Computed values

The etch step *Zr + *OH + HF(g) + NH3(g) → *Zr-F + H2O(g) + NH3(g) (HF turning OH into H2O, with NH3 as the proton's relay) on monoclinic ZrO2(-111) hydroxylated with 2.3 terminal and 2.3 bridging OH plus 2.3 H2O per nm² (1.33 nm² slab model) was studied in r2SCAN+rVV10 (remark: the saddle covers only a later part of the step), where its Zr-F distance at the transition state (a bond that the reaction forms) equals 2.04 Å, its N-H distance at the transition state (a bond that the reaction forms) equals 1.04 Å, its O-H distance at the transition state (a bond that the reaction forms) equals 1.18 Å, its scissile F–H bond length in the transition structure equals 1.69 Å, its scissile N–H bond length in the transition structure equals 1.33 Å and its scissile O–Zr bond length in the transition structure equals 2.26 Å.